Computed values

At the PBEsol ΔSCF on r2SCAN+rVV10 geometries level, a surface Zn atom (bonded to 4 O; 1.3 Å below the adsorbate-free surface's top heavy atom; one of 2 alike) beside intact adsorbed H2O on hydroxylated w-ZnO(0001) with a bridging OH coverage of 5.6 nm⁻² (at a coverage of 0.92/nm²) (remark: the slab has an unscreened polarization field; the slab's own field lowers the top's lines by roughly 0.2 eV against the substrate's; its calibration, in a metal, may not carry over; a bond of the surface opens) shows a core-level Zn 2p3/2 binding energy (from the vacuum level of the adsorbate-free surface, calibrated to one measured line) of 1024.45 eV.